DFT results

formula; symmetry; functional; resistivity times mean free path along worst axis [×10⁻¹⁶ Ω m²]
BaPt₂Sr; Amm2, no. 38; r²SCAN; 325